Within r²SCAN ΔSCF on r²SCAN+rVV10 geometries, a surface Ta atom (bonded to 5 N, and to N of the adsorbate; 0.6 Å below the adsorbate-free surface's top heavy atom) beside intact adsorbed NMe3 on bare cubic TaN(100), distorted (coverage 0.65 per nm²) (remark: its lab check passed, but had no case like this; the thin slab distorts; the surface is metastable, as it has a lower form; the slab is probably too thin, so it may be 0.4 eV off; its calibration, in a metal, may not carry over) is found to have a core-level Ta 4f7/2 binding energy (from the Fermi level, calibrated to one measured line) of 23.93 eV.
Within PBEsol ΔSCF on r²SCAN+rVV10 geometries, a surface Ta atom (bonded to 10 Ta, and to B and Cl of the adsorbate; 0.1 Å above the adsorbate-free surface's top heavy atom; Ta-Ta 2.77 to 3.38 Å, Ta-adsorbate B 2.59 Å, Ta-adsorbate Cl 2.66 Å) beside reacted BCl3 (split into BCl (on Ta) and 2 × Cl (on Ta)) on bare Ta(110) slab (adsorbate coverage of 0.81 per nm²) (remark: its lab check passed, but had no case like this; other products may be lower) is found to have a core-level Ta 4f7/2 binding energy (from the Fermi level, calibrated to one measured line) of 22.11 eV and a core-level Ta 4f7/2 binding-energy shift (relative to the substrate's own line) of 0.54 eV.